With DD-r²SCAN, we obtain for the Si vacancy neighboring P at the Ge position in zinc-blende SiGe (space group F-43m) (chemically ordered alloy, most stable configuration at every charge state) (remark: the spin is unsure; not checked against measurements) a transition level ε(-1/0) measured from the VBM of 0.42 eV, a pressure dependence of the (0/-1) level above E_V, d(E_T − E_V)/dP of -1 meV/GPa and a pressure dependence of the (0/-1) level depth below E_C, d(E_C − E_T)/dP of -16 meV/GPa.

With DFT-HSE06, we obtain for Zr on Al's site in YAG (Y3Al5O12) (space group Ia-3d) (on the 16a site with 6 O neighbours at a mean 1.92 Å) (remark: less sure for a partly filled d or f shell; a lower state may be missing; a charge may not be stable; the carriers may be the host's own; the host's gap may be too narrow; this method missed its lab check) a transition level ε(-1/0) measured from the VBM of 6.01 eV and a transition level ε(-1/0) measured down from the CBM of 0.29 eV.

Calculations on Bi on Zn's site in Zn2SnO4 (space group P4122) (on the 4c site with 4 O neighbours at a mean 1.99 Å) with DFT-HSE06 (remark: spin-orbit coupling matters here, and is left out; the host's gap may be too narrow) yield a transition level ε(+1/+2) measured from the VBM of 0.75 eV and a transition level ε(+1/+2) measured down from the CBM of 2.58 eV.

With DFT-HSE06, we obtain for amorphous InGaZnO4 (quenching rate = 270 K/ps) with one O atom replaced by N (first coordination shell of the O site before defect formation: Ga 1.87 Å, Zn 2.03 Å, Zn 2.05 Å, In 2.26 Å) (remark: a learned potential made the glass; not checked against measurements, and a related check on crystals missed; one site in one model) a transition level ε(-1/+1) measured from the VBM of 1.42 eV.

Calculations on C at the Dy position in cubic Dy2O3 (Wyckoff position 24d, coordinated by 6 O at an average distance of 2.28 Å) with G₀W₀@r²SCAN + r²SCAN relaxation energies (remark: the host's gap may be too narrow; not converged with the cell's size; not checked against measurements; 4f levels left out) yield a transition level ε(-1/+1) measured from the VBM of 3.73 eV.

Calculations on B at the Hf position in zircon-type HfSiO4 with r²SCAN with HSE06 band edges + a polaron self-interaction correction (remark: the host's gap may be too narrow; the carriers probably lie mostly on the host's atoms; this method missed its lab check) yield a transition level ε(-1/0) measured from the VBM of 1.89 eV and a transition level ε(-1/0) measured down from the CBM of 5.35 eV.

Calculations on Cr at the In position in bixbyite In2O3 (In site type: 6 × O at mean 2.18 Å, spin polarization 2 μB at q = +1 and 3 μB at q = 0, metastable minimum used for q = +1) with DD-r²SCAN yield a transition level ε(0/+1) measured from the VBM of 1.18 eV and a transition level ε(0/+1) measured down from the CBM of 2.34 eV.

Calculations on Ge at the Zr position in baddeleyite (ZrO2) (net magnetization 1 μB (q = +1), 0 μB (q = 0)) with DFT-r2SCAN (remark: the host itself traps this carrier about as well; this method missed its lab check) yield a transition level ε(0/+1) measured from the VBM of 0.05 eV and a transition level ε(0/+1) measured down from the CBM of 4.11 eV.

Calculations on the Al interstitial in fluorite CeO2 with DFT-HSE06 (remark: r2SCAN misplaces the host's 4f levels; a lower state may be missing; may be too deep; the host's gap may be too narrow; a less sure level; this method missed its lab check) yield a transition level ε(+2/+3) measured from the VBM of 2.94 eV and a transition level ε(+2/+3) measured down from the CBM of 0.69 eV.

With r²SCAN+rVV10, we obtain for Se on W's site in free-standing monolayer WSe2 (2H) under 2% biaxial compression (remark: an unsure charge correction; such values missed their lab check) a transition level ε(-2/-1) measured from the VBM of 2.17 eV, a transition level ε(-2/-1) measured down from the CBM of -0.40 eV and an ε(-1/-2) − E_vac of -3.10 eV.

Calculations on Ir at the Al position in alpha-Al2O3 (net magnetization 1 μB (q = -3), 0 μB (q = -4)) with DFT-r2SCAN (remark: one charge is never the lowest (negative U); an unsure charge correction; this method missed its lab check) yield a transition level ε(-4/-3) measured from the VBM of 5.60 eV and a transition level ε(-4/-3) measured down from the CBM of 1.55 eV.

With DFT-HSE06, we obtain for the Ru interstitial in alpha-quartz GeO2 (remark: a lower state may be missing; less sure for a partly filled d or f shell; a charge may not be stable; the carriers may be the host's own; the host's gap may be too narrow; this method missed its lab check) a transition level ε(+3/+4) measured from the VBM of 0.22 eV and a transition level ε(+3/+4) measured down from the CBM of 5.64 eV.

With DFT-HSE06, we obtain for Nb at the Ga position in GaAs (remark: spin-orbit coupling matters here, and is left out; less sure for a partly filled d or f shell) a transition level ε(0/+1) measured from the VBM of 0.27 eV and a transition level ε(0/+1) measured down from the CBM of 1.09 eV.

Calculations on Sn on Se's site in free-standing monolayer SnSe (puckered) with DFT-HSE06 (remark: one charge is never the lowest in HSE06 (negative U); an unsure charge correction; such values missed their lab check) yield a transition level ε(+1/+2) measured from the VBM of 0.36 eV, a transition level ε(+1/+2) measured down from the CBM of 1.24 eV and an ε(+2/+1) − E_vac of -4.41 eV.

With G₀W₀@r²SCAN + r²SCAN relaxation energies, we obtain for Mo on Ta's site in Ta3N5 (space group Cmcm) (on the 8f site with 6 N neighbours at a mean 2.09 Å) (remark: less sure for a partly filled d or f shell; a charge may not be stable; not converged with the cell's size; not checked against measurements) a transition level ε(0/+1) measured from the VBM of 1.64 eV.

Calculations on Ga at the Ge position in GeSi3 (space group P-4m2) (ordered alloy) with DD-RSH-CAM (remark: may be too deep; this method missed its lab check) yield a transition level ε(-1/0) measured from the VBM of 0.23 eV and a transition level ε(-1/0) measured down from the CBM of 0.66 eV.